First-principles data

[PBE+D3(BJ)] Mg10TlIn [C2]: calculated band gap = 0.00 eV
[PBE] WTeSe, 2D slab: valence band maximum below the vacuum level = 4.81 eV